Computed values

Within r2SCAN+SOC, a Hf substitutional on vanadium in tetragonal Ge1 V1 Zr1 (I4/mmm, #139) (1/10 substitution) is found to have a DOS near EF (about ±0.4 eV) of 0.580 states/eV per atom.
Within HSE06 hybrid DFT, an Al substitutional on Ga in orthorhombic Ga1 Mg3 (Pmmn, #59) (1/8 substitution) (remark: doubtful) is found to have a DOS near EF (about ±0.4 eV) of 0.357 states/eV per atom.
Within r2SCAN meta-GGA, a Ta substitutional on Hf (next to 9 Hf, 1 Mo and 4 Pd) in tetragonal Hf4 Mo1 Pd1 (P4/mmm, #123) (1/16 substitution) is found to have a DOS near EF (about ±0.4 eV) of 1.086 states/eV per atom.
hexagonal Ag3 Cd3 Mg2 (P-6m2, #187) was studied in GGA-PBEsol (remark: doubtful), where its DOS near EF (about ±0.4 eV) equals 0.280 states/eV per atom.
Within PBEsol+D3, rocksalt LuBi (Fm-3m, #225) is found to have a DOS near EF (about ±0.4 eV) of 0.169 states/eV per atom.
Within HSE12s, a neutral Se vacancy (site 5 of 6) in a sheet of S1 Se3 Sn1 Ti1 (calculated in a cell of 36 atoms) is found to have a DOS near EF (about ±0.4 eV) of 0.123 states/eV per atom.
A neutral Si-on-Al antisite (4-fold site) in orthorhombic Al3 Pt4 Si1 Sr2 (C222, #21) (calculated in a cell of 30 atoms) was studied in HSE06 hybrid DFT, where its DOS near EF (about ±0.4 eV) equals 0.406 states/eV per atom.
Within r2SCAN meta-GGA, a neutral Fe vacancy (next to 3 Fe, 8 Ni and 1 Si) in monoclinic Fe5 Ni6 Si1 (C2/m, #12) (calculated in a cell of 24 atoms) is found to have a DOS near EF (about ±0.4 eV) of 0.629 states/eV per atom, a spin polarisation near the Fermi level of -48.88 %, a total magnetic moment per cell of 33.3 Bohr magnetons and a largest atomic spin magnetic moment of 3.175 Bohr magnetons.
trigonal Al3 Ga2 Ru1 Sc3 (P31m, #157) was studied in HSE06 hybrid DFT, where its DOS near EF (about ±0.4 eV) equals 0.406 states/eV per atom.
Within HISS, a neutral Ti-on-Ir antisite in cubic Ir1 Mo1 Ti1 Zr1 (F-43m, #216) (calculated in a cell of 32 atoms) is found to have a DOS near EF (about ±0.4 eV) of 0.448 states/eV per atom.
Within HISS, Li substituting for Cu (4-fold site) in Sr2AgCu3As4 (C222) (1 in 9) is found to have a DOS near EF (about ±0.4 eV) of 0.226 states/eV per atom.
A neutral Sn vacancy (site 2 of 2) in trigonal S8 Sn3 Ta1 (P-3m1, #164) (calculated in a cell of 36 atoms) was studied in HSE06+D3(BJ), where its DOS near EF (about ±0.4 eV) equals 0.378 states/eV per atom.
Within r2SCAN-L, a neutral Ni-on-Sb antisite in tetragonal Ni9 Sb2 Si1 (P4/mmm, #123) (calculated in a cell of 48 atoms) is found to have a DOS near EF (about ±0.4 eV) of 0.815 states/eV per atom, a spin polarisation near the Fermi level of -5.93 %, a total magnetic moment per cell of 0.787 Bohr magnetons and a largest atomic spin magnetic moment of 0.559 Bohr magnetons.
Within GGA-PBEsol, a neutral S vacancy in cubic S1 Se3 Y4 (Pm-3m, #221) (calculated in a cell of 32 atoms) is found to have a DOS near EF (about ±0.4 eV) of 0.476 states/eV per atom.
Within GGA-PBEsol, a Ni substitutional on Pd (site 1 of 7) in orthorhombic Mo3 Pd13 (Amm2, #38) (1/26 substitution) is found to have a DOS near EF (about ±0.4 eV) of 0.925 states/eV per atom.
monoclinic Hf1 Se8 Ta1 Ti1 Zr1 (P2/m, #10) was studied in rVV10, where its DOS near EF (about ±0.4 eV) equals 0.398 states/eV per atom, its VRH shear modulus G equals 24.52 GPa, its Hill Young's modulus EH equals 60.42 GPa, its max. Γ phonon freq. (computed cell) equals 264.2 cm⁻¹, its alloy formation enthalpy from the P2/m parent compounds TiHf₂TaSe₈ and TiZr₂TaSe₈ equals 0.185 meV/atom and its VRH Poisson's ratio equals 0.232.
tetragonal Nb5 Ni2 V1 (P-4m2, #115) was studied in GGA-PBEsol, where its DOS near EF (about ±0.4 eV) equals 1.193 states/eV per atom, its VRH shear modulus G equals 84.77 GPa, its Hill Young's modulus EH equals 222.6 GPa, its max. Γ phonon freq. (computed cell) equals 286.1 cm⁻¹, its alloy formation enthalpy from the Pm-3n parent compounds V₃Ni and Nb₃Ni equals 27.79 meV/atom and its VRH Poisson's ratio equals 0.313.
monoclinic P4 Rh7 Sc3 (C2/m, #12) was studied in r2SCAN meta-GGA, where its DOS near EF (about ±0.4 eV) equals 0.502 states/eV per atom.
Within r2SCAN meta-GGA, Mo substituting for Nb (next to 9 Nb and 5 Ta) in Ta2Nb5 (C2/m) (1 in 20) is found to have a DOS near EF (about ±0.4 eV) of 1.267 states/eV per atom.
triclinic Ir1 Ru2 Ti4 (P-1, #2) was studied in r2SCAN meta-GGA, where its DOS near EF (about ±0.4 eV) equals 0.599 states/eV per atom and its alloy formation enthalpy from the R-3 parent compounds Ti₄Ir₃ and Ti₄Ru₃ equals -40.72 meV/atom.
Within HISS, orthorhombic B4 Co1 Fe6 Mn1 (Cmm2, #35) is found to have a DOS near EF (about ±0.4 eV) of 0.247 states/eV per atom, a spin polarisation near the Fermi level of -7.88 % and a largest atomic spin magnetic moment of 3.423 Bohr magnetons.
tetragonal In1 Mg1 Pt2 (I4/mmm, #139) was studied in HSE06 hybrid DFT, where its DOS near EF (about ±0.4 eV) equals 0.226 states/eV per atom.
tetragonal Co1 Fe8 (I4/mmm, #139) was studied in r2SCAN meta-GGA, where its DOS near EF (about ±0.4 eV) equals 0.620 states/eV per atom, its spin polarisation near the Fermi level equals -41.97 % and its largest atomic spin magnetic moment equals 2.674 Bohr magnetons.
orthorhombic Co1 In1 Pt6 (Pmmm, #47) was studied in GGA-PBEsol, where its DOS near EF (about ±0.4 eV) equals 0.997 states/eV per atom and its largest atomic spin magnetic moment equals 2.141 Bohr magnetons.
CrRu2 (Pnma) was studied in N12, where its DOS near EF (about ±0.4 eV) equals 0.925 states/eV per atom.
La4PSbAs2 (Cmmm) was studied in BLYP, where its DOS near EF (about ±0.4 eV) equals 0.167 states/eV per atom.
A Br substitutional on Se (site 1 of 3) in monoclinic S1 Sc4 Se5 (C2/m, #12) (1/15 substitution) was studied in DFT-LDA, where its DOS near EF (about ±0.4 eV) equals 0.095 states/eV per atom.
Within r2SCAN+D3(BJ), trigonal S2 Se2 Sn1 Ta1 (P-3m1, #164) is found to have a DOS near EF (about ±0.4 eV) of 0.288 states/eV per atom.
Y2Cu3InGa4 (C222) was studied in r2SCAN meta-GGA, where its DOS near EF (about ±0.4 eV) equals 0.337 states/eV per atom.
A Co substitutional on Cu in orthorhombic Cu2 O3 Sr1 (Cmmm, #65) (doped with 12.5% cobalt) was studied in HSE06 hybrid DFT (remark: doubtful: the cell isn't fully relaxed), where its DOS near EF (about ±0.4 eV) equals 0.000 states/eV per atom, its total magnetic moment per cell equals 2 Bohr magnetons and its largest atomic spin magnetic moment equals 2.569 Bohr magnetons.
A Zr substitutional on Hf (site 2 of 2) in tetragonal Hf3 Ru4 Ta1 (P4/mmm, #123) (1/12 substitution) was studied in GGA-PBEsol, where its DOS near EF (about ±0.4 eV) equals 0.607 states/eV per atom.
Y2ScGa6 (P-31m) was studied in r2SCAN meta-GGA, where its DOS near EF (about ±0.4 eV) equals 0.434 states/eV per atom.